Calculated properties

a shorted capacitor of wurtzite Al0.67Sc0.33N (0001) between Mo(110) electrodes, 8 cation planes thick, ordered alloy with zigzag chains of the rarer cation, bcc Mo strained to fit the film, single domain, with 1/3 F added for each outermost cation at its top interface, polarized toward the top interface by LDA on r2SCAN+rVV10 geometries (remark: not checked against measurements; includes any change in the interface's reconstruction) → energy change from the stoichiometric interface (relative to F2 at 0 K, uncorrected) -3.91 eV per F added
short-circuited W(110)/ZrO2(001)/W(110) capacitor with a polar Pca2_1 film, 8 cation planes thick, bcc W strained to fit the film, abrupt single-domain model, polarization counted from cubic fluorite, with 1/2 F added for each outermost cation at its top interface, polarized toward the top interface by PBEsol on r2SCAN+rVV10 geometries (remark: not checked against measurements; includes any change in the interface's reconstruction) → energy change from the stoichiometric interface (relative to F2 at 0 K, uncorrected) -3.79 eV per F added